Formula & Space group & Case & Functional & Peak figure of merit with holes at 600 K for the lattice scaled from 300 K \\
\hline
chalcopyrite copper gallium ditelluride & - & - & derived from AMSET without the carriers' screening of phonons (r2SCAN's bands fitted to HSE06's, with spin-orbit coupling), and from the phonons' Boltzmann equation (r2SCAN) & 0.268 \\
orthorhombic AgMg$_2$GaS$_4$ & Pmn2$_1$ & temperature: 300 & derived from AMSET without the carriers' screening of phonons (r2SCAN's bands fitted to HSE06's, with spin-orbit coupling), and from the phonons' Boltzmann equation (r2SCAN+rVV10) & 0.15 \\
monoclinic GaAl$_2$N$_3$ & Cm & - & derived from AMSET without the carriers' screening of phonons (r2SCAN's bands fitted to HSE06's, with spin-orbit coupling), and from the phonons' Boltzmann equation (r2SCAN) & 0.0091 \\
chalcopyrite MgSnAs$_2$ & I$\bar{4}$2d & - & derived from AMSET without the carriers' screening of phonons (r2SCAN's bands fitted to HSE06's, with spin-orbit coupling), and from the phonons' Boltzmann equation (r2SCAN) & 0.181 \\
monoclinic GeSi$_2$Te$_6$ & C2/c & - & derived from AMSET without the carriers' screening of phonons (r2SCAN's bands fitted to HSE06's, with spin-orbit coupling), and from the phonons' Boltzmann equation (r2SCAN+rVV10) & 0.578 \\
orthorhombic CdAlSbSe & I2$_1$2$_1$2$_1$ & temperature: 600, bands: hse06, carriers: holes, doping: 19 & derived from AMSET without the carriers' screening of phonons (r2SCAN's bands fitted to HSE06's, with spin-orbit coupling), and from the phonons' Boltzmann equation (r2SCAN+rVV10) & 0.68 \\
orthorhombic ordered Mg$_{0.4}$Hg$_{0.2}$Zn$_{0.4}$Se & Cmc2$_1$ & temperature: 300 & derived from AMSET without the carriers' screening of phonons (r2SCAN's bands fitted to HSE06's, with spin-orbit coupling), and from the phonons' Boltzmann equation (r2SCAN+rVV10) & 0.301 \\
chalcopyrite zinc silicon diarsenide & - & - & derived from AMSET without the carriers' screening of phonons (r2SCAN's bands fitted to HSE06's, with spin-orbit coupling), and from the phonons' Boltzmann equation (r2SCAN) & 0.182 \\
monoclinic ordered CdSiAs$_{0.5}$P$_{1.5}$ & C2 & - & derived from AMSET without the carriers' screening of phonons (r2SCAN's bands fitted to HSE06's, with spin-orbit coupling), and from the phonons' Boltzmann equation (r2SCAN) & 0.234 \\
HgBeS2 & I-42d & - & derived from AMSET without the carriers' screening of phonons (r2SCAN's bands fitted to HSE06's, with spin-orbit coupling), and from the phonons' Boltzmann equation (r2SCAN) & 0.416 \\
BeTe & F-43m & - & derived from AMSET without the carriers' screening of phonons (r2SCAN's bands fitted to HSE06's, with spin-orbit coupling), and from the phonons' Boltzmann equation (r2SCAN+rVV10) & 0.0313 \\
rhombohedral CdGa$_4$As$_4$S & R3m & - & derived from AMSET without the carriers' screening of phonons (r2SCAN's bands fitted to HSE06's, with spin-orbit coupling), and from the phonons' Boltzmann equation (r2SCAN+rVV10) & 0.091 \\
Th3PN3 & R-3 & - & derived from AMSET without the carriers' screening of phonons (r2SCAN's bands fitted to HSE06's, with spin-orbit coupling), and from the phonons' Boltzmann equation (r2SCAN) & 0.098 \\
chalcopyrite zinc tin diphosphide & I$\bar{4}$2d & - & derived from AMSET without the carriers' screening of phonons (r2SCAN's bands fitted to HSE06's, with spin-orbit coupling), and from the phonons' Boltzmann equation (r2SCAN+rVV10) & 0.155 \\
ZnIn2GeN4 & I-42m & - & derived from AMSET without the carriers' screening of phonons (r2SCAN's bands fitted to HSE06's, with spin-orbit coupling), and from the phonons' Boltzmann equation (r2SCAN+rVV10) & 0.060 \\
orthorhombic LiInTeS & I2$_1$2$_1$2$_1$ & - & derived from AMSET without the carriers' screening of phonons (r2SCAN's bands fitted to HSE06's, with spin-orbit coupling), and from the phonons' Boltzmann equation (r2SCAN+rVV10) & 0.213 \\
CdZnSeS & R3m & - & derived from AMSET without the carriers' screening of phonons (r2SCAN's bands fitted to HSE06's, with spin-orbit coupling), and from the phonons' Boltzmann equation (r2SCAN+rVV10) & 0.126 \\
stannite CZSiS & I$\bar{4}$2m & - & derived from AMSET without the carriers' screening of phonons (r2SCAN's bands fitted to HSE06's, with spin-orbit coupling), and from the phonons' Boltzmann equation (r2SCAN) & 0.222 \\
orthorhombic Y$_2$Se$_2$S & Immm & - & derived from AMSET without the carriers' screening of phonons (r2SCAN's bands fitted to HSE06's, with spin-orbit coupling), and from the phonons' Boltzmann equation (r2SCAN) & 0.0429 \\
rhombohedral Bi$_3$InSe$_6$ & R3m & - & derived from AMSET without the carriers' screening of phonons (r2SCAN's bands fitted to HSE06's, with spin-orbit coupling), and from the phonons' Boltzmann equation (r2SCAN+rVV10) & 0.17 \\
orthorhombic iron disilicide (FeSi$_2$) & Cmce & - & derived from AMSET without the carriers' screening of phonons (r2SCAN's bands fitted to HSE06's, with spin-orbit coupling), and from the phonons' Boltzmann equation (r2SCAN) & 0.168 \\
MgCd3Se4 & P-43m & - & derived from AMSET without the carriers' screening of phonons (r2SCAN's bands fitted to HSE06's, with spin-orbit coupling), and from the phonons' Boltzmann equation (r2SCAN+rVV10) & 0.214 \\
ilmenite-type TiSnO3 & R-3 & - & derived from AMSET without the carriers' screening of phonons (r2SCAN's bands fitted to HSE06's, with spin-orbit coupling), and from the phonons' Boltzmann equation (r2SCAN+U+rVV10) & 0.0246 \\
beta-GaO(OH) & Pmn21 & - & derived from AMSET without the carriers' screening of phonons (r2SCAN's bands fitted to HSE06's, with spin-orbit coupling), and from the phonons' Boltzmann equation (r2SCAN+rVV10) & 0.0259 \\